bare β-Si3N4(0001), etch step *NH2 + *NH → *N + NH3(g) (NH3 forming from NH2 and a neighbouring NH; once the site has reacted with 3 HCl), 1.50 nm² cell / ωB97M-V//r2SCAN+rVV10 (remark: not checked against measurements; the initial surface may have a lower form; the surface is metastable, as it has a lower form) / forward activation energy 1.11 eV / ETS − E_products(ads) 1.47 eV / overall activation barrier including product desorption (maximum energy increase from any state to a subsequent one) 2.13 eV